rev-vdW-DF2 run on reaction MoO2Br2* + Si* → MoO2Br* + SiBr* on Si-terminated Mo3Si(110) precovered with 11.8 O per nm², surface cell area 1.35 nm² (remark: the layer has a lower arrangement that the search missed; the surface itself rearranges; the layer rearranges into a higher form than its reference, and a lower one may exist; the barrier may be too low, as DFT didn't follow the whole path; DFT didn't follow the whole path) finished: dTS(Mo-Br), breaking bond = 3.22 Å, dTS(Br-Si), forming bond = 2.34 Å, ν‡ (magnitude of the imaginary frequency, fixed slab) = 33 cm-1, net atomic Bader charges summed over the adsorbate in the transition state = -0.72 e, ZPE difference between transition state and initial state = -0.02 eV